Simulation summary

γ-PdCl2 (P21/c)
functional: r2SCAN+rVV10, averaged at 300 K
mean hole mass: 1.61 mₑ

molybdenum dioxydifluoride (MoO2F2) (Cc)
functional: r2SCAN meta-GGA
volume: 15.3 Å³ per atom

Lu2InC (P63/mmc), wavelength: 633, thickness: 10
functional: PBEsol, from the optical spectrum
plasma energy of the free electrons: 3.57 eV

PtSi2P2 (Cc)
functional: r2SCAN+rVV10
net moment: 0.00 μB per atom